r2SCAN run on gallium(III) nitride, Be_Ga-Zn_Ga associate, spin state with total moment 1 μB for defect charge -1 and 0 μB for defect charge -2 (remark: the pair isn't bound at some charges; from an extrapolated curve; such values missed their lab check) finished: Franck–Condon energy EFC in final charge state -1, from the ground-state geometry of initial charge state -2 = 0.24 eV, Huang-Rhys parameter for charge state -1, from the relaxed geometry of charge state -2 = 4.9
r2SCAN run on m-hafnium dioxide, V_Hf-V_O associate, O site, CN = 3 (Hf), d_avg = 2.08 Å, M = 0 μB (q = -2), 1 μB (q = -3), metastable at q = -3 (remark: from an extrapolated curve; such values missed their lab check) finished: Franck–Condon energy EFC in final charge state -3, from the ground-state geometry of initial charge state -2 = 1.18 eV, Huang-Rhys parameter for charge state -3, from the relaxed geometry of charge state -2 = 39
HISS run on 4H-silicon carbide, P_C-Sc_Si associate, on the quasi-cubic site of C and the quasi-cubic site of Si, net spin 1 μB at charge +1 and 0 μB at charge 0 (remark: such values missed their lab check) finished: Franck–Condon energy EFC in final charge state +1, from the ground-state geometry of initial charge state 0 = 0.46 eV, Huang-Rhys parameter for charge state +1, from the relaxed geometry of charge state 0 = 7.1, effective harmonic phonon energy of the q = +1 potential energy curve in the +1/0 configuration coordinate diagram = 58 meV, Franck–Condon energy EFC in final charge state 0, from the ground-state geometry of initial charge state +1 = 0.50 eV, Huang-Rhys parameter for charge state 0, from the relaxed geometry of charge state +1 = 7.5, effective harmonic phonon energy of the q = 0 potential energy curve in the +1/0 configuration coordinate diagram = 61 meV
HSE06 run on monoclinic zirconium oxide, Tc_Zr, μ_tot(q = -3) = 2 μB, μ_tot(q = -4) = 1 μB, q = -4 in a metastable atomic configuration (remark: one charge is never the lowest (negative U); the spin is unsure; one charge would lose its carrier to a band; from an extrapolated curve; such values missed their lab check) finished: Franck–Condon energy EFC in final charge state -4, from the ground-state geometry of initial charge state -3 = 1.07 eV, Huang-Rhys parameter for charge state -4, from the relaxed geometry of charge state -3 = 33
HISS run on aluminum nitride, Mo_Al, spin state with total moment 4 μB for defect charge -1 and 5 μB for defect charge -2 (remark: such values missed their lab check) finished: Franck–Condon energy EFC in final charge state -1, from the ground-state geometry of initial charge state -2 = 0.93 eV, Huang-Rhys parameter for charge state -1, from the relaxed geometry of charge state -2 = 31, effective harmonic phonon energy of the q = -1 potential energy curve in the -1/-2 configuration coordinate diagram = 25 meV, Franck–Condon energy EFC in final charge state -2, from the ground-state geometry of initial charge state -1 = 0.95 eV, Huang-Rhys parameter for charge state -2, from the relaxed geometry of charge state -1 = 31, effective harmonic phonon energy of the q = -2 potential energy curve in the -1/-2 configuration coordinate diagram = 26 meV
r2SCAN run on α-Al2O3, Bi substituting for Al, total spin moment of 1 μB in the -1 charge state and 0 μB in the -2 charge state (remark: such values missed their lab check) finished: Franck–Condon energy EFC in final charge state -1, from the ground-state geometry of initial charge state -2 = 1.53 eV, Huang-Rhys parameter for charge state -1, from the relaxed geometry of charge state -2 = 35, effective harmonic phonon energy of the q = -1 potential energy curve in the -1/-2 configuration coordinate diagram = 36 meV, Franck–Condon energy EFC in final charge state -2, from the ground-state geometry of initial charge state -1 = 1.40 eV, Huang-Rhys parameter for charge state -2, from the relaxed geometry of charge state -1 = 30, effective harmonic phonon energy of the q = -2 potential energy curve in the -1/-2 configuration coordinate diagram = 38 meV
HSE06 run on β-gallia (C2/m), P_O, O site, CN = 3 (Ga), d_avg = 1.91 Å, M = 0 μB (q = +1), 1 μB (q = 0), metastable at q = +1 (remark: a lower electronic state was found; one charge is never the lowest (negative U); such values missed their lab check) finished: Franck–Condon energy EFC in final charge state +1, from the ground-state geometry of initial charge state 0 = 2.31 eV
DD-r2SCAN run on HfSiO4 (I41/amd), Co on Hf's site, net spin 5 μB at charge 0 and 4 μB at charge -1 (remark: such values missed their lab check) finished: Franck–Condon energy EFC in final charge state 0, from the ground-state geometry of initial charge state -1 = 1.10 eV, Huang-Rhys parameter for charge state 0, from the relaxed geometry of charge state -1 = 29, effective harmonic phonon energy of the q = 0 potential energy curve in the 0/-1 configuration coordinate diagram = 31 meV, Franck–Condon energy EFC in final charge state -1, from the ground-state geometry of initial charge state 0 = 1.45 eV, Huang-Rhys parameter for charge state -1, from the relaxed geometry of charge state 0 = 36, effective harmonic phonon energy of the q = -1 potential energy curve in the 0/-1 configuration coordinate diagram = 35 meV
HSE06 run on α-quartz SiO2 (P3221), C on O's site next to interstitial Li, net spin 1 μB at charge +2 and 2 μB at charge +1, in a metastable form at charge +2 (remark: one charge is never the lowest (negative U); it has rearranged away from the named sites; the pair isn't bound at some charges; such values missed their lab check) finished: Franck–Condon energy EFC in final charge state +2, from the ground-state geometry of initial charge state +1 = 1.55 eV, Franck–Condon energy EFC in final charge state +1, from the ground-state geometry of initial charge state +2 = 1.09 eV
r2SCAN run on HZO (Pc), S_O, O site, CN = 2 Hf + 2 Zr, ⟨d⟩ = 2.19 Å, M = 1 μB (q = +5) and 0 μB (q = +4), metastable geometry for q = +4 (remark: it has rearranged away from the named sites; one charge is never the lowest (negative U); an unsure charge correction; a lower structure may be missing; such values missed their lab check) finished: Franck–Condon energy EFC in final charge state +4, from the ground-state geometry of initial charge state +5 = 2.15 eV
DD-r2SCAN run on 2H-tungsten diselenide (P6_3/mmc), Ti_W, spin state with total moment 0 μB for defect charge 0 and 1 μB for defect charge -1 (remark: the spin is unsure; such values missed their lab check) finished: Franck–Condon energy EFC in final charge state 0, from the ground-state geometry of initial charge state -1 = 0.01 eV, Huang-Rhys parameter for charge state 0, from the relaxed geometry of charge state -1 = 0.47, effective harmonic phonon energy of the q = 0 potential energy curve in the 0/-1 configuration coordinate diagram = 17 meV, Franck–Condon energy EFC in final charge state -1, from the ground-state geometry of initial charge state 0 = 0.01 eV, Huang-Rhys parameter for charge state -1, from the relaxed geometry of charge state 0 = 0.49, effective harmonic phonon energy of the q = -1 potential energy curve in the 0/-1 configuration coordinate diagram = 16 meV
HSE06 run on zinc-blende GaAs (F-43m), Ag on Ga's site, net spin 1 μB at charge -1 and 0 μB at charge -2 (remark: such values missed their lab check) finished: Franck–Condon energy EFC in final charge state -1, from the ground-state geometry of initial charge state -2 = 0.10 eV, Huang-Rhys parameter for charge state -1, from the relaxed geometry of charge state -2 = 7.1, effective harmonic phonon energy of the q = -1 potential energy curve in the -1/-2 configuration coordinate diagram = 13 meV, Franck–Condon energy EFC in final charge state -2, from the ground-state geometry of initial charge state -1 = 0.11 eV, Huang-Rhys parameter for charge state -2, from the relaxed geometry of charge state -1 = 7.7, effective harmonic phonon energy of the q = -2 potential energy curve in the -1/-2 configuration coordinate diagram = 14 meV
DD-r2SCAN run on β-silicon nitride, O_N-O_i associate, at the N site with 3 Si neighbors (average distance 1.74 Å), spin moment 1 μB in the -2 charge state and 0 μB in the -3 charge state (remark: one charge is never the lowest (negative U); such values missed their lab check) finished: Franck–Condon energy EFC in final charge state -2, from the ground-state geometry of initial charge state -3 = 1.99 eV, Franck–Condon energy EFC in final charge state -3, from the ground-state geometry of initial charge state -2 = 1.90 eV
DD-r2SCAN run on magnesia, Ni_Mg, spin state with total moment 2 μB for defect charge 0 and 1 μB for defect charge -1 (remark: such values missed their lab check) finished: Franck–Condon energy EFC in final charge state 0, from the ground-state geometry of initial charge state -1 = 1.46 eV, Huang-Rhys parameter for charge state 0, from the relaxed geometry of charge state -1 = 20, effective harmonic phonon energy of the q = 0 potential energy curve in the 0/-1 configuration coordinate diagram = 68 meV, Franck–Condon energy EFC in final charge state -1, from the ground-state geometry of initial charge state 0 = 1.49 eV, Huang-Rhys parameter for charge state -1, from the relaxed geometry of charge state 0 = 20, effective harmonic phonon energy of the q = -1 potential energy curve in the 0/-1 configuration coordinate diagram = 68 meV
HISS run on IGZO (P2/m), Mg_Zn-V_Zn associate, no cation disorder, net spin moment per supercell 1 μB in charge state +1 and 0 μB in charge state 0 (remark: one charge is never the lowest (negative U); such values missed their lab check) finished: Franck–Condon energy EFC in final charge state +1, from the ground-state geometry of initial charge state 0 = 1.57 eV, Huang-Rhys parameter for charge state +1, from the relaxed geometry of charge state 0 = 43, effective harmonic phonon energy of the q = +1 potential energy curve in the +1/0 configuration coordinate diagram = 33 meV, Franck–Condon energy EFC in final charge state 0, from the ground-state geometry of initial charge state +1 = 1.73 eV, Huang-Rhys parameter for charge state 0, from the relaxed geometry of charge state +1 = 44, effective harmonic phonon energy of the q = 0 potential energy curve in the +1/0 configuration coordinate diagram = 36 meV
r2SCAN run on gallium(III) phosphide, Ag_Ga, spin state with total moment 1 μB for defect charge -1 and 0 μB for defect charge -2 (remark: such values missed their lab check) finished: Franck–Condon energy EFC in final charge state -1, from the ground-state geometry of initial charge state -2 = 0.10 eV, Huang-Rhys parameter for charge state -1, from the relaxed geometry of charge state -2 = 5.4, effective harmonic phonon energy of the q = -1 potential energy curve in the -1/-2 configuration coordinate diagram = 16 meV, Franck–Condon energy EFC in final charge state -2, from the ground-state geometry of initial charge state -1 = 0.11 eV, Huang-Rhys parameter for charge state -2, from the relaxed geometry of charge state -1 = 5.6, effective harmonic phonon energy of the q = -2 potential energy curve in the -1/-2 configuration coordinate diagram = 17 meV
HSE06 run on rutile germanium oxide, N_O, μ_tot(q = +4) = 1 μB, μ_tot(q = +3) = 0 μB, q = +3 in a metastable atomic configuration (remark: it has rearranged away from the named sites; the same atoms are lower as another defect; one charge is never the lowest (negative U); such values missed their lab check) finished: Franck–Condon energy EFC in final charge state +4, from the ground-state geometry of initial charge state +3 = 1.52 eV, Huang-Rhys parameter for charge state +4, from the relaxed geometry of charge state +3 = 33, effective harmonic phonon energy of the q = +4 potential energy curve in the +4/+3 configuration coordinate diagram = 41 meV, Franck–Condon energy EFC in final charge state +3, from the ground-state geometry of initial charge state +4 = 1.79 eV, Huang-Rhys parameter for charge state +3, from the relaxed geometry of charge state +4 = 33, effective harmonic phonon energy of the q = +3 potential energy curve in the +4/+3 configuration coordinate diagram = 49 meV
r2SCAN run on c-boron nitride, Fe_B, spin state with total moment 5 μB for defect charge 0 and 4 μB for defect charge -1 (remark: such values missed their lab check) finished: Franck–Condon energy EFC in final charge state 0, from the ground-state geometry of initial charge state -1 = 0.37 eV, Huang-Rhys parameter for charge state 0, from the relaxed geometry of charge state -1 = 2.7, effective harmonic phonon energy of the q = 0 potential energy curve in the 0/-1 configuration coordinate diagram = 123 meV, Franck–Condon energy EFC in final charge state -1, from the ground-state geometry of initial charge state 0 = 0.37 eV, Huang-Rhys parameter for charge state -1, from the relaxed geometry of charge state 0 = 2.7, effective harmonic phonon energy of the q = -1 potential energy curve in the 0/-1 configuration coordinate diagram = 126 meV
HISS run on silicon, C_Si-Cr_i associate, μ_tot(q = +1) = 5 μB, μ_tot(q = 0) = 4 μB, q = +1 in a metastable atomic configuration (remark: the pair isn't bound at some charges; a lower electronic state isn't ruled out; from an extrapolated curve; such values missed their lab check) finished: Franck–Condon energy EFC in final charge state 0, from the ground-state geometry of initial charge state +1 = 1.10 eV, Huang-Rhys parameter for charge state 0, from the relaxed geometry of charge state +1 = 56
DD-r2SCAN run on zinc-blende InP (F-43m), Pd on In's site, net spin 2 μB at charge +1 and 3 μB at charge 0 (remark: the same atoms are lower as another defect; the spin is unsure; such values missed their lab check) finished: Franck–Condon energy EFC in final charge state +1, from the ground-state geometry of initial charge state 0 = 0.09 eV, Huang-Rhys parameter for charge state +1, from the relaxed geometry of charge state 0 = 5.0, effective harmonic phonon energy of the q = +1 potential energy curve in the +1/0 configuration coordinate diagram = 13 meV, Franck–Condon energy EFC in final charge state 0, from the ground-state geometry of initial charge state +1 = 0.11 eV, Huang-Rhys parameter for charge state 0, from the relaxed geometry of charge state +1 = 5.8, effective harmonic phonon energy of the q = 0 potential energy curve in the +1/0 configuration coordinate diagram = 15 meV
HSE06 run on rutile titania (P4_2/mnm), Rh_Ti, net moment 2 μB in the +1 state and 1 μB in the 0 state, metastable atomic configuration in the +1 and 0 states (remark: depends on the cell's size; such values missed their lab check) finished: Franck–Condon energy EFC in final charge state +1, from the ground-state geometry of initial charge state 0 = 0.69 eV, Huang-Rhys parameter for charge state +1, from the relaxed geometry of charge state 0 = 17, effective harmonic phonon energy of the q = +1 potential energy curve in the +1/0 configuration coordinate diagram = 31 meV, Franck–Condon energy EFC in final charge state 0, from the ground-state geometry of initial charge state +1 = 0.73 eV, Huang-Rhys parameter for charge state 0, from the relaxed geometry of charge state +1 = 18, effective harmonic phonon energy of the q = 0 potential energy curve in the +1/0 configuration coordinate diagram = 30 meV
HISS run on C-type yttrium(III) oxide, Si_Y, Y site, CN = 6 (O), d_avg = 2.28 Å, M = 0 μB (q = -1), 1 μB (q = -2), metastable at q = -1 (remark: it has rearranged away from the named sites; such values missed their lab check) finished: Franck–Condon energy EFC in final charge state -1, from the ground-state geometry of initial charge state -2 = 1.12 eV, Huang-Rhys parameter for charge state -1, from the relaxed geometry of charge state -2 = 28, effective harmonic phonon energy of the q = -1 potential energy curve in the -1/-2 configuration coordinate diagram = 34 meV, Franck–Condon energy EFC in final charge state -2, from the ground-state geometry of initial charge state -1 = 1.13 eV, Huang-Rhys parameter for charge state -2, from the relaxed geometry of charge state -1 = 28, effective harmonic phonon energy of the q = -2 potential energy curve in the -1/-2 configuration coordinate diagram = 34 meV
HISS run on rutile stannic oxide, Au_Sn, spin state with total moment 1 μB for defect charge 0 and 2 μB for defect charge -1 (remark: the spin is unsure; such values missed their lab check) finished: Franck–Condon energy EFC in final charge state 0, from the ground-state geometry of initial charge state -1 = 1.15 eV, Huang-Rhys parameter for charge state 0, from the relaxed geometry of charge state -1 = 21, effective harmonic phonon energy of the q = 0 potential energy curve in the 0/-1 configuration coordinate diagram = 51 meV, Franck–Condon energy EFC in final charge state -1, from the ground-state geometry of initial charge state 0 = 1.28 eV, Huang-Rhys parameter for charge state -1, from the relaxed geometry of charge state 0 = 24, effective harmonic phonon energy of the q = -1 potential energy curve in the 0/-1 configuration coordinate diagram = 48 meV
HSE06 run on zinc-blende CdTe (F-43m), Os on Cd's site, net spin 2 μB at charge 0 and 3 μB at charge -1 (remark: the spin is unsure; a lower electronic state was found; such values missed their lab check) finished: Franck–Condon energy EFC in final charge state 0, from the ground-state geometry of initial charge state -1 = 0.21 eV, Huang-Rhys parameter for charge state 0, from the relaxed geometry of charge state -1 = 23, effective harmonic phonon energy of the q = 0 potential energy curve in the 0/-1 configuration coordinate diagram = 8 meV, Franck–Condon energy EFC in final charge state -1, from the ground-state geometry of initial charge state 0 = 0.22 eV, Huang-Rhys parameter for charge state -1, from the relaxed geometry of charge state 0 = 23, effective harmonic phonon energy of the q = -1 potential energy curve in the 0/-1 configuration coordinate diagram = 9 meV
HSE06 run on zinc-blende GeSi, Ni_Si (remark: unreliable, as a larger cell changes the relaxation energy greatly; this method missed its lab check on levels) finished: E_rel (e⁻ capture at q = 0) = 0.19 eV
HSE06 run on tetragonal strontium titanium oxide (I4/mcm), Au_Ti, spin state with total moment 1 μB for defect charge 0 and 0 μB for defect charge -1 (remark: one charge is never the lowest (negative U); depends on the cell's size; may include a distortion of the host itself; such values missed their lab check) finished: Franck–Condon energy EFC in final charge state 0, from the ground-state geometry of initial charge state -1 = 1.18 eV, Huang-Rhys parameter for charge state 0, from the relaxed geometry of charge state -1 = 40, effective harmonic phonon energy of the q = 0 potential energy curve in the 0/-1 configuration coordinate diagram = 24 meV, Franck–Condon energy EFC in final charge state -1, from the ground-state geometry of initial charge state 0 = 1.24 eV, Huang-Rhys parameter for charge state -1, from the relaxed geometry of charge state 0 = 43, effective harmonic phonon energy of the q = -1 potential energy curve in the 0/-1 configuration coordinate diagram = 23 meV
DD-r2SCAN run on hexagonal lanthanum(III) oxide (P-3m1), Sn_La, μ_tot(q = -1) = 0 μB, μ_tot(q = -2) = 1 μB, q = -1 in a metastable atomic configuration (remark: one charge is never the lowest (negative U); such values missed their lab check) finished: Franck–Condon energy EFC in final charge state -1, from the ground-state geometry of initial charge state -2 = 1.98 eV
DD-r2SCAN run on bixbyite indium sesquioxide (Ia-3), Se_O, spin state with total moment 0 μB for defect charge +4 and 1 μB for defect charge +3 (remark: it has rearranged away from the named sites; one charge is never the lowest (negative U); from an extrapolated curve; such values missed their lab check) finished: Franck–Condon energy EFC in final charge state +3, from the ground-state geometry of initial charge state +4 = 1.85 eV, Huang-Rhys parameter for charge state +3, from the relaxed geometry of charge state +4 = 75
DD-r2SCAN run on germanium, Al_Ge-N_Ge associate, spin state with total moment 0 μB for defect charge 0 and 1 μB for defect charge -1 (remark: one charge is never the lowest (negative U); such values missed their lab check) finished: Franck–Condon energy EFC in final charge state 0, from the ground-state geometry of initial charge state -1 = 0.49 eV, Huang-Rhys parameter for charge state 0, from the relaxed geometry of charge state -1 = 21, effective harmonic phonon energy of the q = 0 potential energy curve in the 0/-1 configuration coordinate diagram = 23 meV, effective harmonic phonon energy of the q = -1 potential energy curve in the 0/-1 configuration coordinate diagram = 12 meV